Computed values

Compound; Symmetry; Functional; Result
FeOCl·H2O; P21; r²SCAN+rVV10; energy above competing phases 70 meV/atom
Li7Mn5As6; C222; r2SCAN; "energy above competing phases 30 meV/atom; states at Fermi level 0.21 per eV per atom"